Calculated properties

* monoclinic hafnium(IV) oxide (P2$_{1}$/c, #14), Lu$_{Hf}$-Ti$_{Hf}$ pair, charge +1, spin 1, about C1 symmetry, nucleus: Ti with 7 O at 1.82 to 2.22 Å, part of the defect, 2.08 Å from the atom with the most spin: DD-PBE0 on HSE06 geometries net spin on the atom (in its Voronoi cell) -0.035 electrons